GGA-PBEsol run on CaTiN2 (#141) finished: electronic density of states near the Fermi level (within about 0.2 eV) = 0.048 states/eV per atom
OFR2 run on Ti3Ru2Pt (#123), constrained to the Sc3Ru2Pt lattice finished: electronic density of states near the Fermi level (within about 0.2 eV) = 1.028 states/eV per atom
GGA-PBEsol run on RuMoN2 (R-3m) finished: electronic density of states near the Fermi level (within about 0.2 eV) = 0.671 states/eV per atom, mean magnitude of the group velocity on the Fermi surface = 4.871 10⁵ m/s
revTPSS run on Ni4SiGe3 (#6), -1.5% (010) biaxial strain finished: electronic density of states near the Fermi level (within about 0.2 eV) = 0.272 states/eV per atom
vdW-DF-cx run on Ti2SiGe (#47), under +4.5% shear between [001] and [100] finished: electronic density of states near the Fermi level (within about 0.2 eV) = 0.601 states/eV per atom, mean magnitude of the group velocity on the Fermi surface = 3.575 10⁵ m/s, E_strain = 5.819 meV/atom, shearing stress (τ) = 2.703 GPa
r2SCAN+rVV10 run on ZrNi2Si2 (#139), under +2.25% shear between [100] and [001] finished: electronic density of states near the Fermi level (within about 0.2 eV) = 0.547 states/eV per atom, E_strain = 2.288 meV/atom, shearing stress (τ) = 2.415 GPa
r2SCAN+rVV10 run on Ta2MoS4Se2 (P-6m2) finished: electronic density of states near the Fermi level (within about 0.2 eV) = 0.573 states/eV per atom
GGA-PBEsol run on MgLaNi2Sb2 (#164) finished: electronic density of states near the Fermi level (within about 0.2 eV) = 0.517 states/eV per atom